layer-doped Pca21 HfO₂ (Al cation fraction 12.5%, adjacent cation planes parallel to the ab plane filled in succession, charge compensated by vacancies on 3.12% of the O sublattice), fully relaxed Hf₂₈Al₄O₆₂ supercell, single-domain, x_1 along the long axis and x_3 along P, with P referenced to fluorite by r2SCAN+rVV10 (remark: not checked against measurements) => piezoelectric constant e33 -1.11 C/m², piezoelectric constant e31 -1.81 C/m², piezoelectric constant e32 -1.20 C/m², piezoelectric constant e15 -0.32 C/m², piezoelectric constant e24 0.83 C/m²
polar orthorhombic (space group No. 29) Hf₀.₅Zr₀.₅O₂ with Ca on 3.12% of cation sites, compensating V_O on 1.56% and uncompensated V_O on 3.12% of O sites, zero stress, single Zr₁₆Hf₁₅CaO₆₁ SQS, single domain, axis 1 ∥ long axis, axis 3 ∥ P (fluorite reference) by LDA (remark: not checked against measurements) => piezoelectric constant e33 -1.38 C/m², piezoelectric constant e31 -0.72 C/m², piezoelectric constant e32 -1.29 C/m², piezoelectric constant e15 0.02 C/m², piezoelectric constant e24 0.77 C/m²
wurtzite Al₀.₆₇Sc₀.₃₃N doped with Mg on 12.5% of cation sites and charge-compensated by vacancies on 4.17% of the N sites, stress-free, Al₂₆Sc₁₆Mg₆N₄₆ SQS supercell, one configuration, monodomain by HSE06 (remark: not checked against measurements) => piezoelectric constant e33 2.75 C/m², piezoelectric constant e31 -0.62 C/m², piezoelectric constant e15 -0.23 C/m², piezoelectric constant e31,f of a clamped film -2.70 C/m²
wurtzite GaN alloyed with Mg and Ti at 16.7% and 16.7% of the cation sites, respectively, stress-free, Ga₃₂Mg₈Ti₈N₄₈ SQS supercell, one configuration, monodomain by LDA (remark: not checked against measurements) => piezoelectric constant e33 1.23 C/m², piezoelectric constant e31 -0.48 C/m², piezoelectric constant e15 -0.26 C/m², piezoelectric constant e31,f of a clamped film -0.97 C/m²